Q: What does r2SCAN give for CaMg2Au in #63?
A: The bulk elastic modulus is 47 GPa.

Q: What does G0W0 with spin-orbit coupling give for Mg6Se5S in C2/m?
A: The calculated energy band gap is 3.54 eV.

Task: estimate the r²SCAN+rVV10 result for Nd4GeS3 in #139 (remark: 4f moments left out).
Answer: net magnetic moment μ 0.00 μ_B/atom

Task: estimate the rev-vdW-DF2 result for rhombohedral antimony tritelluride in #166.
Answer: ΔH_f -0.12 eV atom⁻¹
Experimentally, it has a formation enthalpy of -56.5 kJ/mol, or -0.117 eV/atom (rhombohedral, 298 K).

Task: estimate the r2SCAN result for the Mg4NiRh3(11-26) surface in #166 (treated as non-magnetic).
Answer: surface formation energy 1.85 J m-2

Q: What does HSE06 give for Na2SiTeO6 in #146?
A: The calculated direct band gap is 5.55 eV, the calculated band-gap energy (incl. SOC) is 5.40 eV, the mass per unit volume is 4.33 g/cm^3 and the E_hull (compound itself excluded from the hull) is 33 meV/atom.

Q: What does HSE06 give for PbTiO4 in #13?
A: The net magnetic moment μ is 0.00 μ_B/atom.

Task: estimate the r²SCANh result for Zn16Ti16O47Se in #1.
Answer: calculated band-gap energy (incl. SOC) 3.03 eV, mass per unit volume 5.27 g/cm^3 and E_hull (compound itself excluded from the hull) 81 meV/atom

Q: What does r2SCAN give for the Zr5N2(110) surface in #15?
A: The electron work function is 3.43 eV.

Q: What does r2SCAN give for Hf3ZrO8 in #2?
A: The volume per atom is 11.6 A^3/atom.

Task: estimate the r2SCAN result for HfZrN in #156.
Answer: bulk elastic modulus 166 GPa

Task: estimate the r2SCAN result for Sr2CuFeO3S in #129.
Answer: minimum anti-site pair energy 2.22 eV

Task: estimate the r2SCAN result for the Pt2Ge(101) surface in #139.
Answer: surface formation energy 1.15 J m-2

Task: estimate the r²SCAN+rVV10 result for a neutral vacancy on the Ru sublattice (V_Ru) in MgRuSb in #129.
Answer: net magnetic moment of the vacancy supercell relative to the pristine supercell 0.00 Bohr magnetons

Task: estimate the the study of doping limits (r²SCAN+rVV10, against HSE06's band edges) result for Ba2CdAs2 in #36.
Answer: upper limit of the Fermi level under n-type doping, measured down from the CBM -0.306 eV and lowest Fermi level attainable by p-type doping, referenced to the VBM -0.29 eV

Q: What does r2SCAN give for the (110) surface of Co3Sn5Si in C2/m?
A: The surface formation energy is 0.96 J m-2.

Task: estimate the r2SCAN result for alpha′-Ag3In.
Answer: bulk elastic modulus 92 GPa

Q: What does r²SCAN+rVV10 give for NbSeCl3 in #13?
A: The mass per unit volume is 3.73 g/cm^3, the E_hull (compound itself excluded from the hull) is -6 meV/atom and the cohesive energy of the solid is 4.08 eV atom⁻¹.

Task: estimate the r2SCAN result for Be2Si2As3P in #5 (elements: As and Si).
Answer: lowest As–Si antisite pair formation energy 2.02 eV

Task: estimate the HSE06 result for InGaSnO5 in P2/m.
Answer: calculated direct band gap 3.29 eV, calculated band-gap energy (incl. SOC) 3.29 eV, mass per unit volume 6.22 g/cm^3 and E_hull (compound itself excluded from the hull) 9 meV/atom

Q: What does r²SCAN+rVV10 give for a neutral vacancy on the Ag sublattice (V_Ag) in AgZnInSe3 in #8 (Ag-rich limit)?
A: The E_f is 0.45 eV.

Task: estimate the r²SCAN+rVV10 result for the chalcopyrite silver indium ditelluride(110) surface.
Answer: surface formation energy 0.39 J m-2

Task: estimate the r²SCAN+rVV10 result for the Ag9GaSe6(110) surface in #198.
Answer: ionization potential (IP) 5.65 eV

Task: estimate the PBEsol result for the BeGa2S4(100) surface in #82.
Answer: ionization potential (IP) 6.19 eV

Q: What does r²SCAN+rVV10 give for CrNbS5 in #11?
A: The mass per unit volume is 3.86 g/cm^3, the E_hull (compound itself excluded from the hull) is 4 meV/atom, the cohesive energy of the solid is 4.63 eV atom⁻¹ and the DOS at the Fermi level is 0.25 per eV per atom.

Q: What does HSE06 give for Y3BiCu4W8O32 in #5?
A: The volume per atom is 12.6 A^3/atom.

Task: estimate the HSE06 result for PrTaO4 (praseodymium orthotantalate) in #14.
Answer: mass per unit volume 7.95 g/cm^3 and E_hull (compound itself excluded from the hull) 13 meV/atom

Task: estimate the r2SCAN result for Ac6NpO12 in #148.
Answer: ΔH_f -3.62 eV atom⁻¹

Q: What does r²SCAN+rVV10 give for K2SiAs2 in #72?
A: The shallow-donor binding energy in the hydrogenic effective-mass approximation is 198.4 meV, the a_B* of a hydrogen-like donor is 4.3 Å and the static dielectric constant for point-charge screening is 8.9.

Q: What does r²SCAN+rVV10 give for the (331) surface of CaGdMg2 in Fm-3m?
A: The electron work function is 3.23 eV.

Q: What does r²SCAN+D4 give for Sb2Si3O9 in P63/m?
A: The net magnetic moment μ is 0.00 μ_B/atom.

Task: estimate the HSE06 result for NaReO4 in I41/a.
Answer: calculated energy band gap 5.14 eV